Calculated properties

[DFT-PBEsol] (100) Ag2 Mg1 Se4 Ti1 surface (I-4), film thickness 14.8 Å: electron affinity = 5.19 eV
[vdW-DF-cx] Co1 Si4 (P3121): density of states within about 0.4 eV of the Fermi level = 0.232 states/eV per atom